{"compound": "AlLiTe2(101) slab", "space_group": "I-42d", "system": "atoms: as cut, against: water", "method": "band alignment in G0W0 (on r²SCAN's bands)", "remark": "from the mean of two faces 1.6 eV apart", "quasiparticle ionisation energy (IE) from G_0W_0 [eV]": 5.98, "G0W0 electron affinity [eV]": 2.24, "height of the G0W0 conduction band minimum above the proton reduction level at pH 7 [eV]": 1.79, "G0W0 driving force for oxygen evolution at pH 7 [eV]": 0.72, "G0W0 limiting driving force for water splitting at pH 7 [eV]": 0.72}
{"compound": "Ge5SbTe7", "space_group": "Cm", "method": "r²SCAN+rVV10", "net spin moment [μB/atom]": 0.00}
{"compound": "TiLaSrN3", "space_group": "C2/c", "method": "r2SCAN", "E_form [eV/atom]": -1.60}
{"compound": "TiAg4SiS6", "space_group": "P3", "method": "r2SCAN", "net spin moment [μB/atom]": 0.00}
{"compound": "BeZnCd2Se4", "space_group": "Pmn21", "method": "r2SCAN", "E_form [eV/atom]": -0.80}
{"compound": "CdHfO3", "space_group": "R-3", "system": "start: HSE06", "method": "G0W0 from HSE06 (with r²SCAN's spin-orbit coupling added)", "spin-orbit-corrected minimum direct gap from HSE06-based G₀W₀ [eV]": 5.54, "minimum direct gap minus fundamental gap (G0W0 on HSE06, with spin-orbit coupling) [eV]": 0.16}
{"compound": "Pt3Pb3Bi4", "space_group": "P4/m", "system": "(111) surface", "method": "r2SCAN", "E_surf [J/m^2]": 0.46}
{"compound": "CsB4H", "space_group": "I4/mmm", "method": "r²SCAN+rVV10", "net spin moment [μB/atom]": 0.00}
{"compound": "Bi5InO18N4F2(001) slab", "space_group": "P2", "system": "atoms: as cut", "method": "HSE06, as a correction to r²SCAN+rVV10", "HSE06-calculated ionization energy (IE) [eV]": 9.14, "electron affinity χ calculated with HSE06 [eV]": 5.30}
{"compound": "Ni2La2S", "space_group": "R-3m", "method": "PBEsol", "calculated E_gap [eV]": 0.00}
{"compound": "Ni4B3(013) slab", "space_group": "Pnma", "method": "r2SCAN", "energy of hydrogen adsorption with the regularized-restored SCAN (r²SCAN) functional [eV]": -0.52, "energy of sulfur adsorption with the regularized-restored SCAN (r²SCAN) functional [eV]": -1.77, "r2SCAN-calculated ΔΔE_ads(H − S) [eV]": 1.26}
{"compound": "Hg2Ti2O", "space_group": "P-3m1", "method": "r2SCAN", "rigidity modulus [GPa]": 49, "Young modulus [GPa]": 128}
{"compound": "Be2Rh3Er(130) slab", "space_group": "Imma", "method": "PBEsol", "work function [eV]": 4.36}
{"compound": "NaGeB3", "space_group": "Amm2", "method": "r²SCAN+rVV10", "E_form [eV/atom]": -0.14}
{"compound": "GaMg2SbO6", "space_group": "R3", "method": "HSE06", "calculated Eg (direct) [eV]": 5.31, "calculated energy gap including spin-orbit interaction [eV]": 5.11}
{"compound": "Sn2CdBeP4", "space_group": "I-4", "method": "the study of doping limits (r²SCAN, against HSE06's band edges)", "n-type doping limit below the conduction band minimum [eV]": 0.15, "p-type pinning level E_pin − E_VBM [eV]": 0.22}
{"compound": "Zn2As2O7", "space_group": "Fdd2", "method": "r2SCAN", "crystal density [g/cc]": 4.85, "ΔE vs. competing phases [meV per atom]": 3, "atomization energy per atom [eV/atom]": 4.08}
{"compound": "AlGeH3CO3", "space_group": "R-3", "method": "r²SCAN+D4", "incompressibility [GPa]": 36}
{"compound": "TiAg2BaS4(101) slab", "space_group": "I222", "method": "r²SCAN+rVV10", "E_surf [J/m^2]": 0.57}
{"compound": "WNb7Al7MnO32", "space_group": "Pm", "method": "r²SCAN0", "V/N [Å³ per atom]": 11.7}
{"compound": "RbK3Cu12Se8", "space_group": "Pm", "method": "r2SCAN", "r2SCAN high-frequency relative permittivity": 8.28}
{"compound": "Pb2Ti4C3", "space_group": "R-3m", "method": "r2SCAN", "rigidity modulus [GPa]": 52, "Young modulus [GPa]": 131}
{"compound": "Ru4WZrLu2(11-20) slab", "space_group": "R-3m", "method": "r2SCAN", "work function [eV]": 4.02}
{"compound": "TaTmC2", "space_group": "Pnma", "method": "r2SCAN", "incompressibility [GPa]": 196}
{"compound": "HgBi2O4", "space_group": "C2/m", "method": "HSE06", "calculated Eg (direct) [eV]": 3.39}
{"compound": "In4Zn5As4Te5", "space_group": "Cmc21", "method": "HSE06", "calculated E_gap [eV]": 1.07}
{"compound": "CaSiAs2", "space_group": "I-42d", "method": "HSE06+D3", "net spin moment [μB/atom]": 0.00}
{"compound": "Au3Ta6N2", "space_group": "P63/mcm", "method": "r2SCAN", "incompressibility [GPa]": 228}
{"compound": "Ga2CuRh", "space_group": "Fm-3m", "method": "r2SCAN", "E_form [eV/atom]": -0.33}
{"compound": "Ge2NbOF7", "space_group": "P21", "method": "r²SCAN+rVV10", "net spin moment [μB/atom]": 0.00}
{"compound": "Bi2Ir(0001) slab", "space_group": "P31m", "system": "sites: 1", "method": "the study of adsorption in the RPA (on RPBE's orbitals and r²SCAN's structures)", "hydrogen adsorption energy in the random phase approximation [eV]": -0.06, "ΔE_ads of CO at the RPA level [eV]": 0.02, "ΔE_H* − ΔE_CO* at the RPA level [eV]": -0.08}
{"compound": "Re2VC2", "space_group": "P63/mmc", "method": "r2SCAN", "E_form [eV/atom]": -0.19}